DFT results

HfSnO4 (space group P-4m2) | r2SCAN+rVV10 | computed min. direct gap: 2.627 eV
ordered In0.25Ga0.75Te0.5Se0.5 (space group P3m1, trigonal), biaxially strained by +2% in the (0001) plane, cell otherwise fixed | HSE06@PBE | computed min. direct gap: 0.386 eV
MoS2, sheet | DFT-PBEsol | computed min. direct gap: 1.802 eV
β-silver bismuth selenide | DFT-PBEsol (remark: doubtful: the gap is so narrow that the bands may be crossed or inverted) | computed min. direct gap: 0.746 eV
HfSiO4 (space group F-43m) | DFT-r2SCAN | computed min. direct gap: 5.370 eV
HfTiO4 (space group Cm) | DFT-HSE06 | computed min. direct gap: 4.842 eV
AlBaHSi (space group P3m1, trigonal), (0001) plane strained biaxially by -0.5% | revPBE | computed min. direct gap: 1.216 eV
Ga4AsP3 (space group P-43m), +2.4% uniaxial strain along [110], other dimensions held | DFT (LDA) | computed min. direct gap: 0.780 eV
AlO3Y (space group P3m1, trigonal), external pressure of 4 GPa | rSCAN | computed min. direct gap: 4.007 eV
RuO4 (space group C2/c), at 4 GPa | r2SCAN+rVV10 | computed min. direct gap: 2.498 eV
BiGe2S5Sb (space group Cm, monoclinic) | revTPSS | computed min. direct gap: 0.531 eV
CdO3Zn2 (space group P6_3mc, hexagonal), uniaxial strain ε = +2.4% along [0001] | DFT (LDA) (remark: doubtful: the gap is so narrow that the bands may be crossed or inverted) | computed min. direct gap: 0.035 eV
ordered Sc0.5Al0.25In0.25N (space group Pmm2, orthorhombic), (001) plane strained biaxially by -2.4% | mBJ | computed min. direct gap: 2.253 eV
ordered Ge0.5Sn0.5O2 (space group P-4m2, tetragonal), using the HfSnO4 cell parameters | DFT-PBEsol | computed min. direct gap: 0.186 eV
InGaPAs (space group R3m) | RPBE (remark: doubtful: the gap is so narrow that the bands may be crossed or inverted) | computed min. direct gap: 0.123 eV
ordered BaHf0.5Zr0.5O3 (space group P4/mmm, tetragonal), (110) plane strained biaxially by -0.8% | HSE06@PBE | computed min. direct gap: 5.356 eV